hydroxylated monoclinic HfO2(-111), with 2.3 terminal OH and 2.3 bridging OH per nm², reaction O-H* + BBr3 → O-BBr2* + HBr (first ligand exchange), 1.31 nm² cell
functional: r2SCAN+rVV10
remark: this method missed its lab check on barriers; a higher saddle may lie on the way; a lower path may exist; the products lie above the transition state; the saddle covers only a later part of the step
activation barrier from the start of the path: 0.51 eV
E_TS relative to the separated reactants: -2.18 eV

4H-SiC(000-1), with one H on each top C atom, etch step (*Si)3CH + Cl(g) → (*Si)3C• + HCl(g) (Cl• taking H), 0.98 nm² cell
functional: HSE06-D3(BJ)//r2SCAN+rVV10
remark: this method missed its lab check on barriers; its electronic state is in doubt; no saddle was found; on the hexagonally stacked one of this polytype's two terraces; semilocal DFT tends to lower or remove radicals' barriers; the gas has taken charge in one state, which semilocal DFT tends to put too low
E_a from the adsorbed state: 0.69 eV